Calculated properties

| crystal | symmetry | case | theory | vacuum work function [eV] |
|---|---|---|---|---|
| AgCuSn | I4/mmm | (001)-oriented surface, 19.2 Å film | PBE | 4.34 |
| AlCu | - | film, in (100) orientation,, about 11 Å thick, with In for the outermost Al | r2SCAN | 4.21 |
| Ti3GaAl2 | - | film, in (001) orientation,, about 14 Å thick ({101} on the underlying tetragonal axes), with Sn for the outermost Al | rSCAN | 4.38 |
| B2 RuTi | - | (110)-oriented surface, 6.5 Å film | PBE | 4.62 |
| PtZnGa2Al2 | R3m | (010) surface, 4.2 Å film | PW91 | 4.36 |
| Pt2GeSi | P4mm | (110) surface, 9.8 Å film | PBE | 4.79 |
| NiAs2 | Fm-3m | (311)-oriented surface, 8.8 Å film | PBE | 4.54 |
| InVSe4 | P2/m | free-standing 2D crystal, 1 layer | PBEsol | 5.62 |